Computed values

1. Si0.5Ge0.5(100)-(2×1), with one H on each dimer atom, recoil ejection of H from the surface, kick along the outward normal to the H atom, which has 1 H-Ge bond to the surface and is outermost, 1.22 nm² cell at 0 K, one trajectory after a recoil of 3.324 eV: r²SCAN molecular dynamics normal translational energy En of H at time 2.26 fs 2.32 eV, normal translational energy En of H at time 5.23 fs 1.05 eV, normal translational energy En of H at time 9.63 fs 0.48 eV, normal translational energy En of H at time 15.85 fs 0.24 eV